Simulation summary

When SrPbSn2O6 [I-42m] is calculated with rSCAN, the mean atomic volume is 13.3 Å³ per atom.
When Pb4SnSe2Te3 [No. 12] is calculated with HSE06, the calculated VBM–CBM gap is 0.73 eV.
We ran LDA on the (110) surface of Y5IrZn4 [P4/mmm] (4.9 Å film) (remark: doubtful: it includes the strain energy of another functional's geometry) and found that its surface energy γ is 1.47 J m⁻².
When a (101)-oriented Sc2Rh4Pt2B surface [No. 139] (film 4.6 angstroms in thickness) is calculated with r2SCAN, the mean NN distance is 2.216 angstrom, the film thickness (nucleus to nucleus) is 2.381 angstrom and the shortest interatomic distance d_min is 2.050 angstrom.
We ran PET-OMat-S (machine-learned potential) on a neutral Mg vacancy (next to 2 Cu, 1 Ir, 5 La and 4 Mg) in Mg4La2IrCu [Amm2] (24-atom cell, from the pure elements) and found that its E_f is 1.26 eV.
When Pb substituting for Ga (next to 1 In, 2 S and 1 Se) in a sheet of In3Ga3SSe5 (1 in 9) is calculated with HSE06 (remark: doubtful: it includes the strain energy of another functional's geometry), the energy of substitution is 1.61 eV.
When a neutral vacant N site in Ti6N [No. 162] (28 atoms/cell) is calculated with r2SCAN, the DOS within ~0.4 eV of E_F is 0.872 states/eV per atom.
We ran SG4 on Cd6ZnSe3Te4 [No. 8] (remark: doubtful: it includes the strain energy of another functional's geometry) and found that its formation enthalpy is -0.41 eV/atom.
When a (11-20)-oriented Hf2TiSiC4 surface [No. 156] (film 8.5 angstroms in thickness) is calculated with HSE06, the VBM depth below vacuum is 3.93 eV.
When a (11-20)-oriented PtNiO2 surface [No. 166] (film 4.3 angstroms in thickness) is calculated with PBEsol (remark: not the ground state), the net magnetic moment μ is 0.16 μ_B/atom.
We ran HSEsol on RhNi3 [No. 221] and found that its net magnetic moment μ is 1.03 μ_B/atom.
When Mg5LaAg4 [No. 123] is calculated with OFR2 (remark: doubtful: it includes the strain energy of another functional's geometry), the formation enthalpy is -0.17 eV/atom.